First-principles data

RPBE gives Al3PAs2 in I-4m2, #119 (-2.25% uniaxial strain along [100]) a computed VBM–CBM gap of 1.41 eV.